crystal & symmetry & case & theory & remark & result \\
\hline
2H-MoS2 & P63/mmc & Se on S's site next to interstitial H, 2H polytype, at the measured lattice, charge -1, atom: Se with 3 Mo at 2.52 to 2.53 Å and 7 S at 3.18 to 3.24 Å, part of the defect & HSE06 ΔSCF on r2SCAN geometries & such values missed their lab check, which had only other elements & Se 3d core-level binding energy shift relative to substitutional Se on the S site in charge state 0 -0.12 eV \\
monolayer WSe2 capped with amorphous HfO2 & - & Se atom (bonded to 3 W at 2.50 Å; 3.5 Å from the defect's centre; 1.4 Å into the monolayer WSe2 from the other interface) at a Se vacancy (charge -1; spin moment 1 μB; 1.6 Å into the monolayer WSe2 from the interface) in a stack & PBEsol ΔSCF on HSE06+D3(BJ) geometries & atoms' shifts narrowly missed their lab check; one small model of the interface; the mean of any spin-split line & Se 3d XPS shift relative to the mean line of pristine monolayer WSe2 -0.51 eV \\
zinc-blende GaAs & - & Se–Be complex (Se_As–Be_Ga), charge 0, atom: Se with 1 Be at 2.39 Å and 3 Ga at 2.55 Å, part of the defect & PBEsol ΔSCF on r2SCAN geometries & such values missed their lab check, which had only other elements; one k-point can split like atoms by about 0.3 eV & Se 3d core-level binding energy shift relative to substitutional Se on the As site in charge state +1 -0.29 eV \\
2H-WSe2 & - & vacancy–Ta complex (V_Se–Ta_W), 2H polytype, at the measured lattice, charge -1, atom: Se with 2 W at 2.50 Å and 1 Ta at 2.54 Å, 2.5 Å from the defect & PBEsol ΔSCF on r2SCAN geometries & such values missed their lab check, which had only other elements & Se 3d core-level shift relative to the perfect crystal -0.67 eV \\